{"compound": "Ba2Ag3In6", "space_group": "P-62m", "method": "r2SCAN", "Ba 5p orbital occupancy per atom": 6.0, "band center ε_5p − EF of occupied Ba states [eV]": -13.87, "Ag 4d orbital occupancy per atom": 9.8, "band center ε_4d − EF of occupied Ag states [eV]": -5.04, "In 5s orbital occupancy per atom": 1.3, "band center ε_5s − EF of occupied In states [eV]": -5.22}
{"compound": "La12Sn5S28", "space_group": "P1", "method": "r²SCAN+rVV10", "S 3p orbital occupancy per atom": 4.7, "VBM-referenced center of mass of the occupied S 3p partial DOS [eV]": -1.88}
{"compound": "Pd2CuGa", "space_group": "I4/mmm", "method": "r2SCAN", "Pd 4d orbital occupancy per atom": 9.3, "band center ε_4d − EF of occupied Pd states [eV]": -3.50, "Cu 3d orbital occupancy per atom": 9.8, "band center ε_3d − EF of occupied Cu states [eV]": -2.65, "Ga 4s orbital occupancy per atom": 1.2, "band center ε_4s − EF of occupied Ga states [eV]": -7.27}
{"compound": "VWCr14", "space_group": "Cmmm", "method": "r2SCAN", "V 3d orbital occupancy per atom": 3.9, "band center ε_3d − EF of occupied V states [eV]": -1.51, "W 5d orbital occupancy per atom": 5.1, "band center ε_5d − EF of occupied W states [eV]": -2.57, "Cr 3d orbital occupancy per atom": 5.1, "band center ε_3d − EF of occupied Cr states [eV]": -2.15}
{"compound": "C10H6Cd2O10", "space_group": "C2/c", "method": "r²SCAN+rVV10", "Cd 4d orbital occupancy per atom": 10, "VBM-referenced center of mass of the occupied Cd 4d partial DOS [eV]": -6.15, "H 1s orbital occupancy per atom": 0.5, "VBM-referenced center of mass of the occupied H 1s partial DOS [eV]": -6.06, "C 2p orbital occupancy per atom": 2.4, "VBM-referenced center of mass of the occupied C 2p partial DOS [eV]": -4.94}
{"compound": "EuIBr", "space_group": "Pnma", "method": "r²SCAN+rVV10", "Eu 5d orbital occupancy per atom": 1.2, "Eu 4f orbital occupancy per atom": 7.0, "VBM-referenced center of mass of the occupied Eu 4f partial DOS [eV]": -0.08, "I 5p orbital occupancy per atom": 5.3, "VBM-referenced center of mass of the occupied I 5p partial DOS [eV]": -3.75, "Br 4p orbital occupancy per atom": 5.4}
{"compound": "La2Ru2Ir3B4", "space_group": "Fmmm", "method": "r2SCAN", "Ir 5d orbital occupancy per atom": 7.8, "band center ε_5d − EF of occupied Ir states [eV]": -3.54, "B 2p orbital occupancy per atom": 2.4, "band center ε_2p − EF of occupied B states [eV]": -4.01}
{"compound": "FrCr(CO3)2", "space_group": "R-3", "method": "r²SCAN+U", "Cr 3d orbital occupancy per atom": 4.1, "VBM-referenced center of mass of the occupied Cr 3d partial DOS [eV]": -2.05, "C 2p orbital occupancy per atom": 1.4, "VBM-referenced center of mass of the occupied C 2p partial DOS [eV]": -6.53, "O 2p orbital occupancy per atom": 4.8, "VBM-referenced center of mass of the occupied O 2p partial DOS [eV]": -3.64}
{"compound": "Sr2PdIn6", "space_group": "P-3m1", "method": "r2SCAN", "Pd 4d orbital occupancy per atom": 9.4, "band center ε_4d − EF of occupied Pd states [eV]": -3.00, "In 5s orbital occupancy per atom": 1.3, "band center ε_5s − EF of occupied In states [eV]": -5.26, "In 5p orbital occupancy per atom": 2.2, "band center ε_5p − EF of occupied In states [eV]": -2.59}
{"compound": "Sr2PdPtBi4", "space_group": "Amm2", "method": "r²SCAN+rVV10", "Bi 6p orbital occupancy per atom": 3.7, "band center ε_6p − EF of occupied Bi states [eV]": -3.03}
{"compound": "Cs4Mo5O15(P2O7)", "space_group": "C2221", "method": "r2SCAN", "O 2p orbital occupancy per atom": 4.8, "VBM-referenced center of mass of the occupied O 2p partial DOS [eV]": -2.13}
{"compound": "Cu2HfGe", "space_group": "Cmcm", "method": "r2SCAN", "Cu 3d orbital occupancy per atom": 9.7, "band center ε_3d − EF of occupied Cu states [eV]": -3.86, "Hf 5d orbital occupancy per atom": 3.2, "band center ε_5d − EF of occupied Hf states [eV]": -2.96, "Ge 4s orbital occupancy per atom": 1.4, "band center ε_4s − EF of occupied Ge states [eV]": -9.84}
{"compound": "K3ScSb2Se6", "space_group": "C2/m", "method": "r²SCAN+rVV10", "K 3p orbital occupancy per atom": 6.0, "VBM-referenced center of mass of the occupied K 3p partial DOS [eV]": -13.93, "Sc 3d orbital occupancy per atom": 1.6, "Sb 5s orbital occupancy per atom": 1.9, "VBM-referenced center of mass of the occupied Sb 5s partial DOS [eV]": -8.02, "Sb 5p orbital occupancy per atom": 2.3}
{"compound": "LiMn3Br8", "space_group": "R-3m", "method": "r²SCAN+U+rVV10", "Mn 3d orbital occupancy per atom": 5.2, "band center ε_3d − EF of occupied Mn states [eV]": -3.57, "Br 4p orbital occupancy per atom": 5.5, "band center ε_4p − EF of occupied Br states [eV]": -2.23}
{"compound": "C14H10O2", "space_group": "P-1", "method": "r²SCAN+rVV10", "C 2p orbital occupancy per atom": 2.7, "VBM-referenced center of mass of the occupied C 2p partial DOS [eV]": -4.81, "H 1s orbital occupancy per atom": 0.7, "VBM-referenced center of mass of the occupied H 1s partial DOS [eV]": -5.09, "O 2p orbital occupancy per atom": 4.5, "VBM-referenced center of mass of the occupied O 2p partial DOS [eV]": -3.87}
{"compound": "Sc4Rh7Sb6", "space_group": "Im-3m", "method": "r2SCAN", "Sc 3d orbital occupancy per atom": 1.8, "band center ε_3d − EF of occupied Sc states [eV]": -2.70, "Rh 4d orbital occupancy per atom": 8.5, "band center ε_4d − EF of occupied Rh states [eV]": -3.02, "Sb 5s orbital occupancy per atom": 1.5, "band center ε_5s − EF of occupied Sb states [eV]": -10.71}
{"compound": "V2WCr", "space_group": "Fm-3m", "method": "r2SCAN", "V 3d orbital occupancy per atom": 3.9, "band center ε_3d − EF of occupied V states [eV]": -1.80, "W 5d orbital occupancy per atom": 5.1, "band center ε_5d − EF of occupied W states [eV]": -2.33, "Cr 3d orbital occupancy per atom": 5.1, "band center ε_3d − EF of occupied Cr states [eV]": -1.83}
{"compound": "LaAl2Ge2", "space_group": "I4/mmm", "method": "r2SCAN", "La 5d orbital occupancy per atom": 2.2, "band center ε_5d − EF of occupied La states [eV]": -2.90, "La 4f orbital occupancy per atom": 0.2, "band center ε_4f − EF of occupied La states [eV]": -1.75, "Al 3p orbital occupancy per atom": 1.9, "band center ε_3p − EF of occupied Al states [eV]": -5.43}
{"compound": "Sr3Au4Al4", "space_group": "Immm", "method": "r2SCAN", "Au 5d orbital occupancy per atom": 9.7, "band center ε_5d − EF of occupied Au states [eV]": -5.27, "Al 3p orbital occupancy per atom": 2.6, "band center ε_3p − EF of occupied Al states [eV]": -2.95}
{"compound": "NiBi2", "space_group": "C2/m", "method": "r2SCAN", "Ni 3d orbital occupancy per atom": 8.9, "band center ε_3d − EF of occupied Ni states [eV]": -1.93, "Bi 6s orbital occupancy per atom": 1.9, "band center ε_6s − EF of occupied Bi states [eV]": -10.98, "Bi 6p orbital occupancy per atom": 3.2, "band center ε_6p − EF of occupied Bi states [eV]": -3.13}
{"compound": "Ta7Mo", "space_group": "Cmmm", "method": "r2SCAN", "Ta 5d orbital occupancy per atom": 4.0, "band center ε_5d − EF of occupied Ta states [eV]": -1.79, "Mo 4d orbital occupancy per atom": 5.4, "band center ε_4d − EF of occupied Mo states [eV]": -1.95}
{"compound": "MgNiAl", "space_group": "Imma", "method": "r2SCAN", "Ni 3d orbital occupancy per atom": 9.0, "band center ε_3d − EF of occupied Ni states [eV]": -1.93, "Al 3p orbital occupancy per atom": 2.9, "band center ε_3p − EF of occupied Al states [eV]": -3.54}
{"compound": "ScVO2Cl2", "space_group": "Pmm2", "method": "r²SCAN+U+rVV10", "Sc 3d orbital occupancy per atom": 1.2, "VBM-referenced center of mass of the occupied Sc 3d partial DOS [eV]": -4.00, "V 3d orbital occupancy per atom": 3.1, "VBM-referenced center of mass of the occupied V 3d partial DOS [eV]": -2.28, "O 2p orbital occupancy per atom": 5.0, "VBM-referenced center of mass of the occupied O 2p partial DOS [eV]": -4.03}
{"compound": "PbCeF6", "space_group": "P2/c", "method": "r2SCAN", "Ce 4f orbital occupancy per atom": 0.8, "VBM-referenced center of mass of the occupied Ce 4f partial DOS [eV]": -2.19, "F 2p orbital occupancy per atom": 5.5, "VBM-referenced center of mass of the occupied F 2p partial DOS [eV]": -2.32}